Calculated properties

| Compound | System | Theory | Remark | ¹¹⁵In Fermi contact hyperfine coupling [MHz] | Smallest-magnitude eigenvalue of the In-115 hyperfine matrix [MHz] | Principal value of A(¹¹⁵In) with the second-largest magnitude [MHz] | ¹¹⁵In hyperfine coupling tensor principal component (largest in magnitude) [MHz] |
|---|---|---|---|---|---|---|---|
| low-density amorphous InGaZnO₄ (5.53 g/cm³) | In atom (neighbours O at 2.03, 2.04, 2.06 and 2.09 Å; nearest metal Ga at 3.37 Å; 2.83 Å from the defect) at an O vacancy (charge +1; the missing O was bonded to 3 In and 1 Zn; nearest metals In at 1.9 Å, Zn at 2.2 Å, In at 2.5 Å, In at 2.8 Å and In at 2.9 Å) | HSE06 on r2SCAN geometries | not checked against measurements; a learned potential made the glass; this method's Ga and In couplings were 30 to 70% too small in two measured radicals; the isotropic part lacks core polarization; this form is never the stable one in HSE06 | 193 | 189 | 189 | 200 |